Simulation summary

1. gallium arsenide GaAs (F4̄3m), [100] tensile test under a steady hydrostatic tensile preload of 2 GPa, otherwise free to deform, stress and strain zeroed after preloading: r²SCAN distance between the Ga-As neighbours that the load stretches most (at 0% tensile strain) 2.480 Å, distance between the Ga-As neighbours that the load stretches most (at 1% tensile strain) 2.483 Å, distance between the Ga-As neighbours that the load stretches most (at 2.5% tensile strain) 2.490 Å, distance between the Ga-As neighbours that the load stretches most (at 5% tensile strain) 2.502 Å, distance between the Ga-As neighbours that the load stretches most (at 7.5% tensile strain) 2.516 Å, distance between the Ga-As neighbours that the load stretches most (at 10% tensile strain) 2.531 Å